DFT results

| Formula | Space group | Functional | Result |
|---|---|---|---|
| Ti2S3Te | P3m1 | rVV10 | C33 47.26 GPa; C44 11.12 GPa; Hill-averaged Poisson ratio 0.256 |
| In3Sn2 | P-3m1 | LDA | C33 58.52 GPa; C44 12.42 GPa; Hill-averaged Poisson ratio 0.441; v_L (polycrystal) 2.810 km s⁻¹; transverse elastic wave velocity in the polycrystal 0.910 km s⁻¹; θ_D from the mean sound velocity 102.2 K |
| YGaF6 | R-3 | GGA-PBEsol | C33 53.17 GPa; C44 22.07 GPa; Hill-averaged Poisson ratio -0.131; transverse elastic wave velocity in the polycrystal 2.358 km s⁻¹; θ_D from the mean sound velocity 298.6 K |
| Zr4InC2S | P-6m2 | GGA-PBEsol | C33 266.1 GPa; C44 104.8 GPa; Hill-averaged Poisson ratio 0.217; v_L (polycrystal) 6.492 km s⁻¹; transverse elastic wave velocity in the polycrystal 3.901 km s⁻¹; θ_D from the mean sound velocity 504.9 K |
| Ba6MgZnS8 | R32 | HISS+SOC | C33 75.77 GPa; C44 20.96 GPa; Hill-averaged Poisson ratio 0.268; v_L (polycrystal) 4.321 km s⁻¹; transverse elastic wave velocity in the polycrystal 2.433 km s⁻¹; θ_D from the mean sound velocity 261.3 K |
| SrIrAl4Si2 | P4/mmm | GGA-PBEsol | C33 165.9 GPa; C44 61.12 GPa; Hill-averaged Poisson ratio 0.260; v_L (polycrystal) 5.852 km s⁻¹; transverse elastic wave velocity in the polycrystal 3.335 km s⁻¹; θ_D from the mean sound velocity 419.1 K |
| RbCa2BO3Br2 | R32 | GGA-PBEsol | C33 23.52 GPa; C44 1.67 GPa; Hill-averaged Poisson ratio 0.389 |
| Ca3SrTa2O9 | P6_3/m | GGA-PBEsol | C33 126.0 GPa; C44 41.14 GPa; maximum zone-centre vibrational frequency of the computational cell 800.6 cm^-1; Hill-averaged Poisson ratio 0.303; v_L (polycrystal) 5.425 km s⁻¹; transverse elastic wave velocity in the polycrystal 2.885 km s⁻¹ |
| La2Ir3Ge | R-3m | GGA-PBEsol | C33 281.6 GPa; C44 9.16 GPa; Hill-averaged Poisson ratio 0.397 |
| ZnIn2ZrN4 | I-4 | GGA-PBEsol | C33 174.5 GPa; C44 68.28 GPa; Hill-averaged Poisson ratio 0.351; v_L (polycrystal) 5.705 km s⁻¹; transverse elastic wave velocity in the polycrystal 2.730 km s⁻¹; θ_D from the mean sound velocity 375.4 K |
| BaSrNBr | R3m | GGA-PBEsol | C33 92.96 GPa; C44 23.87 GPa; Hill-averaged Poisson ratio 0.275; v_L (polycrystal) 3.887 km s⁻¹; transverse elastic wave velocity in the polycrystal 2.166 km s⁻¹; θ_D from the mean sound velocity 243.7 K |
| Ti3S4Te2 | P3m1 | HSE06+D3(BJ) | C33 66.27 GPa; C44 22.96 GPa; Hill-averaged Poisson ratio 0.208 |
| YTi3B8 | P6/mmm | r²SCAN | C33 406.2 GPa; C44 223.1 GPa; maximum zone-centre vibrational frequency of the computational cell 912.8 cm^-1; mixing enthalpy with respect to P6/mmm YB2 and P6/mmm TiB2 91.50 meV atom⁻¹; Hill-averaged Poisson ratio 0.124; v_L (polycrystal) 10.67 km s⁻¹ |
| Na2Mg2PAs | P4mm | GGA-PBEsol | C33 69.58 GPa; C44 16.29 GPa; Hill-averaged Poisson ratio 0.251; v_L (polycrystal) 5.126 km s⁻¹; transverse elastic wave velocity in the polycrystal 2.955 km s⁻¹; θ_D from the mean sound velocity 349.0 K |
| RbAgPtF6 | P312 | GGA-PBEsol | C33 19.27 GPa; C44 9.72 GPa; Hill-averaged Poisson ratio 0.350; v_L (polycrystal) 2.586 km s⁻¹; transverse elastic wave velocity in the polycrystal 1.242 km s⁻¹; θ_D from the mean sound velocity 155.1 K |
| Hf5Hg | P4/mmm | HSE | C33 152.5 GPa; C44 97.49 GPa; Hill-averaged Poisson ratio 0.275; v_L (polycrystal) 3.748 km s⁻¹; transverse elastic wave velocity in the polycrystal 2.089 km s⁻¹; θ_D from the mean sound velocity 246.0 K |